Calculated properties

Formula & Symmetry & System & Functional & Remark & Result \\
\hline
monoclinic ZrO2(-111) with a bridging hydroxyl coverage of 4.5 OH/nm² & - & reaction OH* + EtSH → SEt* + H2O (surface group's replacement), 1.33 nm² cell & RPBE//r2SCAN+rVV10 & not checked against measurements; the product isn't quite the equation's & overall reaction energy, from separated reactants to separated products 0.24 eV; energy of reaction from isolated reactants to adsorbed products, before any product desorbs -0.34 eV; E_des of the gaseous product 0.58 eV \\
gaseous HfCp(NMe2)2 & - & name: (cyclopentadienyl)bis(dimethylamido)hafnium & PBE0-D3(BJ)//ωB97X-D3(BJ) & not checked against measurements & ionization energy without geometry relaxation 5.45 eV; adiabatic ionization energy 5.22 eV \\
NiO(dmap) adsorbed on Ni(111) & - & dmap: 1-dimethylamino-2-propoxide & rev-vdW-DF2 & - & q_ads (Bader) -0.68 e; ΔΦ_ads at an area of 0.85 nm² per adsorbate -1.91 eV; highest harmonic wavenumber of the adsorbate 3040 cm^-1 \\
clean TiN(100) & - & reaction Ru(dmbd)(CO)3 → Ru(CO)3* + dmbd* (Ru(dmbd)(CO)3 = tricarbonyl(2,3-dimethylbutadiene)ruthenium) at a full inhibitor layer of butanal (bound by butanal → C4H7O* + ½ H2; 5.6 per nm²), less one molecule per cell,, 1.78 nm² cell & optB88-vdW//r2SCAN+rVV10 & not checked against measurements; from a constrained structure, not a true saddle; its electronic state is in doubt; the inhibitors move aside, over an unknown barrier & reaction barrier from the adsorbed state 4.12 eV \\
non-crystalline InGaZnO4 & - & In atom (neighbours O at 2.09, 2.14, 2.20, 2.28 and 2.31 Å; H at 1.83 Å; nearest metal Zn at 3.00 Å; 1.83 Å from the defect) at an O vacancy holding one H (charge -1; as H on metal; the missing O was bonded to 3 In and 1 Zn; nearest metals Zn at 1.7 Å, In at 2.0 Å, In at 2.3 Å, In at 2.3 Å and Zn at 3.0 Å) & HSE06 on r2SCAN geometries & such values missed their lab check, which had only other elements; a learned potential made the glass; it may ionize in a larger cell; metals trap two of the electrons, and in HSE06 such forms are almost never as stable as charge +1 & ¹¹⁵In C_Q 295 MHz; EFG asymmetry parameter η 0.36 \\
anatase TiO2 supercell of 8 formula units with 1 Al and 1 P substituting for Ti & - & lowest arrangement found, stress-free, space group P1 & r2SCAN+rVV10 & not checked against measurements & ECoN(Al) 5.6; maximum displacement of aluminum atoms from their ideal sites 0.16 Å; mean phosphorus–ligand distance 1.547 Å; minimum bond length around P 1.520 Å; ECoN(P) 4; maximum displacement of phosphorus atoms from their ideal sites 0.61 Å \\
the gas-phase silylation TaF5 + SiHCl3 → Ta(SiCl3)F4 + HF & - & - & PBE0-D3(BJ)//ωB97X-D3(BJ) & not checked against measurements; the saddle lies below the separated products & H(TS) − H(separated reactants) at 298 K on the singlet (S = 0) surface 159.3 kJ mol⁻¹ \\
an O vacancy near the interface of amorphous La2O3 on amorphous SiO2 & - & 1.8 Å into the amorphous La2O3 from interface 1, total charge 0, reaction: the O vacancy + H2 → 2 H on its cations & r2SCAN + harmonic transition-state theory & one path at one site in one model; a lower spin state wasn't relaxed; only H's modes are counted, with one too many at the saddle; no tunnelling; not checked against measurements & factor by which the forward reaction is faster with hydrogen than with deuterium at 125 °C 1.1; factor by which the forward reaction is faster with hydrogen than with deuterium at 400 °C 1.0 \\
the gas-phase reaction RhH(PF3)4 → RhH(PF3)3 + PF3 & - & - & ωB97M(2)//PBE0-D3(BJ) & not checked against measurements & bond dissociation enthalpy at 298 K 139.6 kJ mol⁻¹ \\
Ca-doped monoclinic Hf0.5Zr0.5O2 (P21/c) with Ca on 6.25% of cation sites and charge-compensating vacancies on 3.12% of O sites & - & clamped to the polar phase's (001) plane at +2% biaxial strain, in its own lowest orientation, one quasi-random Hf15Zr15Ca2O62 cell & LDA & not checked against measurements & tr(ε^S)/3 (static, relative) 17.8; strain-clamped static permittivity along the film normal, with both the long axis and the twofold axis in the plane of the film 19.9; average high-frequency dielectric constant ε∞ 4.97; ε_min^S (static, smallest principal value) 15.1; intermediate principal static dielectric constant at constant strain 18.2; highest principal static k value at fixed strain 19.9 \\
amorphous In-Ga-Zn oxide (In:Ga:Zn = 1:1:4) & - & O atom (of a hydroxyl; neighbours Zn at 2.16 Å (which has 5 O), In at 2.20 Å (6 O), In at 2.26 Å (6 O); H at 0.977 Å; 0.98 Å from the defect) at interstitial H (charge +1; as a hydroxyl; nearest metals Zn at 2.5 Å, Zn at 2.5 Å, In at 2.6 Å, Zn at 2.7 Å and In at 2.7 Å), 1 eV broadening, energy scale calibrated to ZnO's measured peak & r2SCAN with half a core hole & not checked against measurements; a learned potential made the glass; includes a lasting rearrangement of the glass & O K-edge XAS peak cross-section (1st of 4 peaks) 0.94 Mb; σ_abs at O K-edge peak 2 of 4 0.92 Mb; absolute height of the 3rd of 4 oxygen K-edge absorption peaks 1.04 Mb; peak absorption cross section σ_peak at the oxygen K edge (4th peak out of 4) 1.01 Mb \\
clean IrO2(110) & - & etch step CF4(g) → CF3 (on 1 Ir and 1 O) + F (on 1 Ir) (CF4 breaking its C-F bond), 1.20 nm² cell & r2SCAN+rVV10 & a structure isn't fully relaxed & ZPE correction to the activation energy from the adsorbed state -0.04 eV; ZPE correction to the transition-state energy (vs. separated reactants) -0.01 eV \\
transition state for formation of Rh(CH2CHCH2)2(SiH3) and SiH3CH2CHCH2 from Rh(CH2CHCH2)3 and Si2H6 by homogeneous vapor-phase silylation & - & singlet path & ωB97X-D3(BJ) & - & breaking Rh–C bond length 2.11 Å; Rh-C Mayer bond order (breaking bond) 1.42; breaking Si–Si bond length 3.09 Å; Mayer bond-order index for the dissociating Si-Si bond 0.10; length of the developing rhodium–silicon bond 2.31 Å; MBO of the forming Rh–Si bond 0.85 \\
gas-phase dissociation ZrCp(OH) → Zr(OH) + Cp & - & - & r2SCAN-D4//ωB97X-D3(BJ) & not checked against measurements & bond strength (BDE, 0 K) 4.63 eV \\
the gas-phase reaction MoCl5(SMe) → MoCl5 + SMe & - & - & a collision-limit estimate on ωB97M-V//PBE0-D3(BJ) & not checked against measurements; unsure, as CCSD(T) disagrees; spin-contaminated; the program warned about an electronic state; at the collision or kT/h limit & log10 of the upper-bound first-order rate constant (s⁻¹) in the high-pressure limit at 300 °C 13.1; log10 of the upper-bound first-order rate constant (s⁻¹) in the high-pressure limit at 400 °C 13.1 \\
bare Ru(0001) surface & - & butylphosphonic acid adsorbed, 1.01 nm² cell & rev-vdW-DF2//r2SCAN+rVV10 & this method missed its lab check on desorption & adsorption energy of the intact molecule, negative when bound -1.46 eV \\
OH-covered wurtzite ZnO(0001) with 5.6 bridging OH groups per nm² & - & reaction O-H* + InMe3 → O-InMe2* + CH4 (first ligand exchange), 1.08 nm² cell & transition-state theory on rev-vdW-DF2//r2SCAN+rVV10 & r2SCAN+rVV10 missed its lab check on barriers; the polar slab has an unscreened field & log10[k(100 °C)/s⁻¹], starting from the adsorbed state 5.0; log10[k(200 °C)/s⁻¹], starting from the adsorbed state 6.7; log10[k(300 °C)/s⁻¹], starting from the adsorbed state 7.7; log10[k(400 °C)/s⁻¹], starting from the adsorbed state 8.5 \\
gaseous Ta(OEt)2⁻ & - & triplet, anion of: diethoxotantalum & PBE0-D3(BJ)//ωB97X-D3(BJ) & the singlet is spin-contaminated, so the true gap is probably about twice this; a ground state's spin is unsure & ΔE_elec(singlet − triplet) 0.22 eV \\
RhSi & #62 & rhodium-on-silicon-site plus silicon monovacancy pair & PBEsol & not checked against measurements & E_bind for Si vacancy and Rh on Si's site (positive = bound) 0.49 eV \\
oxygen vacancy (V_O) in the vicinity of the SiO2/Si(001) interface & - & 0.0 Å into the Si from interface 1, total charge +1, reaction: Si-H-Si → Si-Si + H on a nearby anion & HISS & one path at one site in one model; not checked against measurements & energy of reaction (final minus initial state) 0.34 eV \\
SiHBr2* → SiHBr* + Br* on the Si-terminated NbSi2(10-12) surface & - & - & r2SCAN+rVV10//rev-vdW-DF2 & the same calculation in rev-vdW-DF2 missed its lab check; no saddle, as the path falls straight to the products; the top lies below the separated reactants or products & maximum energy along the proposed reaction path, relative to the adsorbed reactant -0.07 eV \\
S_Ir at the Σ5 (310)[001] STGB of CsCl-type IrAl & - & one solute atom per 0.85 nm² & r2SCAN & not checked against measurements; a lower, rearranged form isn't counted & Δ(2γ_int) per solute atom in the Rice-Wang model, solute at its most stable site on either fracture surface (negative = embrittling) -2.11 eV; change in the Griffith work of interfacial separation due to the solute (most stable site on either fracture surface) -0.40 J/m^2; E(solute at its most stable site on either fracture surface) − E(solute substituted in bulk IrAl) -4.23 eV \\
isolated neutral Co–Ta atom pair & - & lowest electronic state found, classical scattering by the repulsive part of the potential, by centre-of-mass energy & scalar-relativistic MP2 & not checked against measurements; less sure, as one determinant describes the pair poorly; far from CCSD(T), as second order isn't enough & transport cross section at 100 eV 3.79 Å²; transport cross section at 300 eV 2.57 Å² \\
single Si_Mo defect on a site 0.7 Å under the stepped (321) surface of Mo & - & - & rev-vdW-DF2 & - & Si height above the topmost atoms of the clean surface -0.70 Å; Si displacement from the ideal lattice site 0.07 Å; shortest Si–Mo distance 2.64 Å; AIM atomic charge q_Si -0.43 e; maximum host-atom displacement Δr_max 0.10 Å \\
clean α-Al2O3(0001) surface with an adsorbed W_5 cluster & - & lowest form found, unreacted with the surface & rev-vdW-DF2 & the same calculation in r2SCAN+rVV10 missed its lab check & cluster binding energy per atom vs. separated adatoms on the surface (positive = bound) 3.28 eV; energy cost of splitting off one atom as an isolated adatom 3.95 eV; E/atom above the bulk metal 2.92 eV; Eb/n relative to isolated gas-phase atoms (positive = bound) 5.81 eV; energy to split into supported clusters of 3 and 2 atoms 4.96 eV \\
reaction GeF2(OH)(g) + e⁻ → GeF2⁻(g) + OH(g) & - & - & B2GP-PLYP-D3(BJ)//ωB97X-D3(BJ) & not checked against measurements & thermochemical onset at 0 K 1.21 eV \\
W & Im-3m & W vacancy, in a larger cell of 250 sites & PBEsol & the same calculation in r2SCAN missed its lab check on diffusion in compounds, but not in pure metals & formation energy E_f 3.38 eV \\
clean Ge(100) p(2×2) with asymmetric dimers & - & etch step NF3(g) → F (on 1 Ge) + NF2 (on 1 Ge) (NF3 breaking its N-F bond), 1.28 nm² cell & r2SCAN+rVV10 & not checked against measurements & energy barrier from the adsorbed state 0.15 eV; apparent activation barrier relative to the separated reactants -0.11 eV; backward reaction barrier 3.14 eV; overall activation energy, taken as the largest climb from any state to a later one 0.15 eV \\
cyclo-CH2CHCHCH2CHCHCHCH_ads at the Cu(111) surface & - & - & optB88-vdW//rev-vdW-DF2 & the same calculation in rev-vdW-DF2 missed its lab check on binding energies & Gibbs free energy change on adsorption (harmonic) at 200 °C and 10 Pa 0.55 eV; Gibbs free energy change on adsorption (harmonic) at 300 °C and 10 Pa 0.82 eV; Gibbs free energy change on adsorption (harmonic) at 400 °C and 10 Pa 1.09 eV \\
non-crystalline Ga2O3 & - & Ga atom (bonded to 4 O at 1.86 to 1.90 Å) (the lower in coupling of 2 such), defect-free, quenched sample 3 & r2SCAN with semicore states & such values missed their lab check; a learned potential made the glass; the sign means little, as η is near 1 & ⁷¹Ga quadrupole coupling constant (C_Q) -18.5 MHz \\
bixbyite In2O3 & #206 & bismuth-on-indium substitution, in its lowest form at each charge & r2SCAN & not checked against measurements & algebraically smallest eigenvalue of Pij, the elastic dipole tensor, in the +2 charge state with EF at the valence-band edge (positive if the crystal expands) 4.4 eV; intermediate principal value of the elastic dipole tensor (positive = expansive) for charge state +2, Fermi level at the VBM 4.4 eV; maximum principal elastic dipole, charge +2, EF − E_VBM = 0 (positive for expansion) 7.4 eV \\
Ti2AlN & P63/mmc & Ru on Al's site & optB86b-vdW on r2SCAN geometries & not checked against measurements & heat of solution of ruthenium (references: bulk Ru and bulk Al) 0.64 eV \\